[r²SCAN] monoclinic ZrO2 [P21/c, no. 14], W dopant on a Zr site (WZr) (remark: this charge state isn't settled): Bader charge of the W atom (defect charge -3) = 1.42 e, Bader charge of the W atom (defect charge -4) = 1.17 e
[r2SCAN+rVV10] BiSbTe3 [P2/m, no. 10], W dopant on a Bi site (WBi), alloy with an ordered atomic arrangement: Bader charge of the W atom (defect charge +3) = 1.02 e, Bader charge of the W atom (defect charge 0) = 0.88 e